Calculated properties

orthorhombic PdSe8Cl2 [Pbca] was studied in r2SCAN+rVV10 shifted to the HSE06 gap, where its real part of the refractive index for E ∥ a at 589 nm equals 3.17, its refractive index at 589 nm for light polarized along b equals 3.12 and its refractive index along the c axis at 589 nm equals 2.97.